[LAK on r2SCAN geometries] amorphous Ga-Zn oxide (Ga:Zn = 1:5), O atom (bonded to 4 Zn; 2.67 Å from the defect) at an O vacancy holding one H (charge -1; as H on metal; the missing O was bonded to 1 Ga and 3 Zn; nearest metals Ga at 1.6 Å, Zn at 1.8 Å, Zn at 2.1 Å, Zn at 2.7 Å and Ga at 3.2 Å) (remark: such values missed their lab check; a learned potential made the glass; metals trap two of the electrons, and in HSE06 such forms are almost never as stable as charge +1): C_Q(¹⁷O) = -2.87 MHz
[HSE06 on r2SCAN geometries] non-crystalline In–Ga–Zn oxide with [In]:[Ga]:[Zn] = 3:2:1, O atom (bonded to 1 In, 1 Ga and 1 Zn; 2.88 Å from the defect) at interstitial H (charge -1; as H on metal; nearest metals In at 1.8 Å, In at 2.2 Å, Zn at 2.8 Å, In at 3.2 Å and Ga at 3.4 Å) (remark: such values missed their lab check; a learned potential made the glass; usually not the lowest form at this charge): C_Q(¹⁷O) = 3.87 MHz